r2SCAN+rVV10 run on one Se atom on free-standing monolayer h-BN with a four-atom hole (one N and its three neighbours) whose 6 rim atoms are replaced by O, at the transition state for passing through finished: ΔE_def of the membrane = 0.35 eV, total m_spin = 2 μ_B
r2SCAN+rVV10 run on one He atom on a free-standing trigonal prismatic (1H) WSe2 monolayer with one top-plane Se atom removed, saddle-point configuration for penetration finished: ΔE_def of the membrane = 1.07 eV, total m_spin = 0.00 μ_B
r2SCAN+rVV10 run on single Re atom on freestanding 1H-phase MoSe2 monolayer with both Se atoms removed from each of two neighbouring columns, transition-state structure for through-plane migration across the sheet (remark: the saddle is unconfirmed) finished: energy penalty for distorting the sheet = 2.22 eV